First-principles data

1. Fe5Na3O12 (I4_1/acd, No. 142): r2SCAN+U shear modulus 45 GPa, Young's modulus 116 GPa
2. orthorhombic CaCl2 (Pnnm): DFT (r2SCAN) shear modulus 14 GPa, Young's modulus 34 GPa
3. Be2Mg2ON2 (R-3m, No. 166): DFT (r2SCAN) shear modulus 165 GPa, Young's modulus 383 GPa
4. InCrO3 (R3c): DFT (r2SCAN) shear modulus 94 GPa, Young's modulus 242 GPa
5. CuRhSr (Imma, No. 74): DFT (r2SCAN) shear modulus 33 GPa, Young's modulus 89 GPa
6. Co5Si3 (P6_3/mcm, No. 193): DFT (r2SCAN) shear modulus 88 GPa, Young's modulus 231 GPa
7. Zr4Sb2O13 (P1, No. 1): DFT (r2SCAN) shear modulus 71 GPa, Young's modulus 184 GPa
8. PtCs2I4Cl2 (C2/m, No. 12): DFT (r2SCAN) shear modulus 4 GPa, Young's modulus 10 GPa
9. Pd13Co2Ti2Hf3 (P4/mmm, No. 123): DFT (r2SCAN) shear modulus 94 GPa, Young's modulus 242 GPa
10. VNbF6 (P-1, No. 2): r2SCAN+U shear modulus 18 GPa
11. GaO (Pbca, No. 61): r2SCAN+rVV10 shear modulus 49 GPa, Young's modulus 121 GPa
12. MgCu4Sn (F-43m): DFT (r2SCAN) shear modulus 64 GPa, Young's modulus 162 GPa
13. TiCrCu4O6 (Cm, No. 8): r2SCAN+U shear modulus 41 GPa, Young's modulus 112 GPa
14. V4Zn2O9 (P-1, No. 2): r2SCAN+U shear modulus 80.2 GPa, Young's modulus 213 GPa
15. Mg2AlNbO6 (R3): DFT (r2SCAN) shear modulus 106 GPa, Young's modulus 270 GPa
16. WSc3O6 (R3, No. 146): r2SCAN+U shear modulus 68 GPa, Young's modulus 180 GPa
17. Ti2ReIr (P4/mmm): DFT (r2SCAN) shear modulus 125 GPa, Young's modulus 321 GPa
18. Al3CrO6 (R3): r2SCAN+U shear modulus 152 GPa, Young's modulus 379 GPa
19. Ga3Cr6CN2 (Cmcm, No. 63): DFT (r2SCAN) shear modulus 107 GPa, Young's modulus 258 GPa
20. CrSI (Pmmn, No. 59): r2SCAN+rVV10 shear modulus 23 GPa, Young's modulus 55 GPa
21. WTiTh2N6 (Fm-3m, No. 225): DFT (r2SCAN) shear modulus 145 GPa, Young's modulus 368 GPa
22. MgSb2S4 (Pbam, No. 55): r2SCAN+rVV10 shear modulus 14 GPa, Young's modulus 34 GPa
23. Be4MoC3 (P6_3/mmc, No. 194): DFT (r2SCAN) shear modulus 248 GPa, Young's modulus 560 GPa
24. Cr6Ti5HfGe6 (P2_1/m, No. 11): DFT (r2SCAN) shear modulus 80 GPa, Young's modulus 196 GPa